Simulation summary

compound; space group; method; interlayer distance in the bulk crystal [Å]; shortest interatomic distance between layers [Å]
Pb2CdO2BrCl; Cm; r²SCAN+rVV10; 6.54; 3.60